Calculated properties

r2SCAN run on Ga3Al2Bi3Sb2 (C2), +1.6% biaxial strain in the (001) plane finished: d_max from Ga to its first coordination shell = 2.766 Å, strain along the (001) plane normal = -1.208 %
r2SCAN run on InGaPAs (Pmm2), uniaxially strained by -3.6% along [001] finished: d_max from Ga to its first coordination shell = 2.458 Å, mean lateral strain ε_lat = 1.270 %
r2SCAN run on Li3Sc3Ag3Al2Ga (Imm2), +0.5% biaxial strain in the (001) plane finished: d_max from Ga to its first coordination shell = 2.821 Å, strain along the (001) plane normal = -0.531 %
HSE06 run on LaGaSe2 (P21), (001)-plane biaxial strain: +1% finished: d_max from Ga to its first coordination shell = 3.343 Å, strain along the (001) plane normal = -0.475 %
r2SCAN run on GeGa2O4 (Ama2), (010)-plane biaxial strain: -1% finished: d_max from Ga to its first coordination shell = 1.889 Å, strain along the (010) plane normal = 0.840 %
r2SCAN run on Ga2SeTe2 (Cc), (010)-plane biaxial strain: -1% finished: d_max from Ga to its first coordination shell = 2.686 Å, strain along the (010) plane normal = 0.521 %
r2SCAN run on ordered Ga0.25In0.75As (P2/m), under 1.5 GPa finished: d_max from Ga to its first coordination shell = 2.737 Å, volume strain εV = -1.958 %
r2SCAN run on ScGaAl2N4 (Pm), under 16 GPa finished: d_max from Ga to its first coordination shell = 1.944 Å, volume strain εV = -7.308 %